Calculated properties

r2SCAN gives Mg2FeAl3S8 (space group Imm2) a highest magnetic moment on any atom of 3.58 μB, a saturation magnetisation μ_0M_s of 0.00 T and an E(lowest non-FM order) − E(FM) of -88 meV per magnetic atom.
PBE gives triclinic LaO6SiTa (space group P-1) (spin-restricted) a mean atomic volume of 13 Å³/atom.
r2SCAN+rVV10 gives triclinic BrCl (bromine(I) chloride) (space group P1) a formation energy of -0.1 eV/atom.
r2SCAN predicts that cubic AgNaSe (space group F-43m) has a net spin moment of 0.0 Bohr magnetons per atom.
r2SCAN gives tetragonal KLa2NaO4 (space group I-4m2) a mean atomic volume of 17 Å³/atom.
r2SCAN gives orthorhombic BaN4P2 (space group Imm2) a formation energy of -1.0 eV/atom.
r2SCAN gives orthorhombic As4Cs2Pt3 (space group Fmmm) a mean atomic volume of 32 Å³/atom.
r2SCAN predicts that triclinic O4PbRbV (space group P-1) (spin-restricted) has a formation energy of -2.2 eV/atom.
optB86b-vdW predicts that Bi4TeSe5 (space group Pm) has a net spin moment of 0.0 Bohr magnetons per atom.
r2SCAN+rVV10 with independent particles and HSE06's gap, at long wavelengths gives orthorhombic CuHfKSe3 (space group Cmcm) (gap: HSE06, wavelength: 589, thickness: 500) a zero-frequency IPA refractive index n(0) of 2.80 and an independent-particle birefringence Δn in the long-wavelength limit of 0.475.
r2SCAN+U predicts that MnNb2O6 (space group C2/m) has a donor d-state share of the VB top or acceptor d-state share of the CB bottom (whichever is smaller) of 50 %.
r2SCAN+rVV10 gives rhombohedral CsO2Tl (space group R-3m) a mass per unit volume of 8.52 g/cc, an energy relative to competing phases of 5 meV per atom and a cohesive energy (E_coh) of 3.35 eV/atom.
PBE gives orthorhombic LaScSe3 (space group Pnma) a formation energy of -1.9 eV/atom.
r2SCAN+rVV10 gives RbCrBr3 (space group P21/c) a mass per unit volume of 4.22 g/cc, an energy relative to competing phases of -5 meV per atom and a cohesive energy (E_coh) of 3.22 eV/atom.
r2SCAN gives ThRu2Ge2 (space group I4/mmm) a net spin moment of 0.0 Bohr magnetons per atom.
r2SCAN gives tetragonal CsCuF4 (space group I4/mcm) a calculated Eg^dir of 2.09 eV.
r2SCAN predicts that SrRhF7 (space group P-1) has a calculated energy gap of 0.3 eV.
r2SCAN gives orthorhombic Ru2Si (space group Pnma) a mean atomic volume of 13 Å³/atom.
HSEsol predicts that double perovskite AgCl6Rb2Sb has a calculated energy gap of 2.0 eV.
r2SCAN gives tetragonal AlGaPt (space group P4/nmm) a mass per unit volume of 9.36 g/cc, a cohesive energy (E_coh) of 4.85 eV/atom and an electronic density of states at the Fermi level N(EF) of 0.355 per eV per atom.
r2SCAN predicts that hexagonal Bi5MgPr3 (space group P6_3/mcm) has a shear modulus G of 11 GPa and a Young's modulus of 31 GPa.
r2SCANh gives hexagonal ordered Li3Sb0.4As0.6 (space group P6_3/mmc) a formation energy of -0.8 eV/atom.
r2SCAN+rVV10 predicts that CrSeCl (space group Pmmn) has a mass per unit volume of 4.31 g/cc, an energy relative to competing phases of 9 meV per atom and a cohesive energy (E_coh) of 3.75 eV/atom.
r2SCAN gives SrPd2Bi2 (space group I4/mmm) a mass per unit volume of 9.10 g/cc, a cohesive energy (E_coh) of 3.50 eV/atom and an electronic density of states at the Fermi level N(EF) of 0.362 per eV per atom.
r2SCAN+rVV10 gives triclinic CsPbCl3 (caesium lead chloride) (space group P-1) a formation energy of -1.8 eV/atom.
r2SCAN+rVV10 gives monoclinic Bi2Cs2MgSr (space group P2_1/m) a mass per unit volume of 5.49 g/cc, an energy relative to competing phases of 74 meV per atom and a cohesive energy (E_coh) of 2.44 eV/atom.
PBE gives layered hexagonal MgMoN2 a bulk modulus of 245 GPa.
PBE predicts that tetragonal InSnTh (space group I4_1/amd) has a mean atomic volume of 28 Å³/atom.
r2SCAN+U predicts that rhombohedral AgMnO3 (space group R-3) has a mass per unit volume of 6.25 g/cc, an energy relative to competing phases of 57 meV per atom and an electronic density of states at the Fermi level N(EF) of 0.46 per eV per atom.
r2SCAN gives cubic Al4ScY (space group F-43m) a mass per unit volume of 3.50 g/cc, an energy relative to competing phases of 12 meV per atom and an electronic density of states at the Fermi level N(EF) of 0.57 per eV per atom.
r2SCAN predicts that monoclinic Cl3H3NP (space group Cm) has a formation energy of -0.6 eV/atom.
When LiAlO2 (I41/amd) is measured, the density is 3.51 g/cm³ (δ). r2SCANh gives delta-lithium metaaluminate a calculated Eg^dir of 8.43 eV, a mass per unit volume of 3.56 g/cc and an energy relative to competing phases of 31 meV per atom.